Simulation summary

| Crystal | Space group | Case | Functional | Remark | Result |
|---|---|---|---|---|---|
| PtYGe₂ | Immm, #71 | r2SCAN-optimized geometry with lattice parameters a < b < c | LAK + Boltzmann transport with a constant mean free path | the same calculation in r2SCAN missed its lab check; so anisotropic that a polycrystal's value can lie far from the mean | apparent carrier density from the size of the mean Hall coefficient at 295 K 0.968 ×10²² cm⁻³; Hall mobility at 295 K per nm of mean free path 2.40 cm²/(V s) |
| bare m-ZrO₂(1̄11) surface | - | N atom (bonded to 2 C and Si, and to Zr of the surface) of intact adsorbed SiH2(NEt2)2, 0.75 nm⁻² coverage | HSE06 ΔSCF on r²SCAN+rVV10 geometries | not checked against measurements | core-level N 1s binding-energy shift (relative to N bonded to 2 C and Si in gaseous SiH2(NEt2)2) 0.09 eV |
| α-alumina | - | N_O–Zn_Al, charge 0, spin 1, about C1 symmetry, nucleus: O with 3 Al at 1.83 to 1.93 Å and 1 Zn at 2.14 Å, 2.68 Å from the atom with the most spin | r²SCAN on HSE06 geometries | - | quadrupole coupling eQVzz/h of ¹⁷O 1.98 MHz; net spin on the atom (in its Voronoi cell) 0.079 electrons |
| MoO₂Br₂* dissociation to MoO₂Br* + Br* on Al/Mo(110) with 14.3 Al atoms/nm² | - | supercell area of 1.12 nm² | RPBE//rev-vdW-DF2 | - | energy of the transition state relative to the gas-phase reactant -1.92 eV; energy of the transition state less that on the clean surface, both relative to the gas 1.15 eV |